Computed values

Y8P3Se4S [R-3m] / DFT-r2SCAN / calculated band gap 0.0 eV
MgCr5S8 [I-4m2] / DFT-HSE06 / calculated band gap 1.2 eV